r²SCAN+U run on HfNpSr2O6 (C2/m) finished: avg. Bader vol. (Sr) = 17.1 Å^3, avg. Bader vol. (Np) = 16.1 Å^3, avg. Bader vol. (Hf) = 9.9 Å^3, avg. Bader vol. (O) = 14.7 Å^3
r²SCAN+rVV10 run on Y5PSe5 (C2/m) finished: avg. Bader vol. (Y) = 15.4 Å^3, avg. Bader vol. (P) = 31.3 Å^3, avg. Bader vol. (Se) = 34.1 Å^3
r2SCAN run on Hf3Y2Si4 (P21/c) finished: avg. Bader vol. (Y) = 15.7 Å^3, avg. Bader vol. (Hf) = 15.9 Å^3, avg. Bader vol. (Si) = 24.3 Å^3
r2SCAN run on Au5Cu6Mn (Immm) finished: avg. Bader vol. (Mn) = 11.3 Å^3, avg. Bader vol. (Cu) = 11.5 Å^3, avg. Bader vol. (Au) = 18.4 Å^3
r2SCAN run on La2Pt3InGa4 (P-4m2) finished: avg. Bader vol. (La) = 21.8 Å^3, avg. Bader vol. (Pt) = 25.6 Å^3, avg. Bader vol. (In) = 20.7 Å^3, avg. Bader vol. (Ga) = 15.5 Å^3
r2SCAN run on Cs3Cm(PO4)2 (P-3m1) finished: avg. Bader vol. (Cs) = 33.1 Å^3, mean atomic basin volume of curium from Bader analysis = 17.6 Å^3, avg. Bader vol. (P) = 2.8 Å^3, avg. Bader vol. (O) = 16.9 Å^3
r²SCAN+U run on CoGe2F6 (C2/c) finished: avg. Bader vol. (Co) = 9.5 Å^3, avg. Bader vol. (Ge) = 17.9 Å^3, avg. Bader vol. (F) = 14.5 Å^3
r²SCAN+rVV10 run on C20H10F2N2O2 (P-1) finished: avg. Bader vol. (C) = 10.0 Å^3, avg. Bader vol. (H) = 6.0 Å^3, avg. Bader vol. (O) = 14.1 Å^3, avg. Bader vol. (N) = 22.3 Å^3, avg. Bader vol. (F) = 15.2 Å^3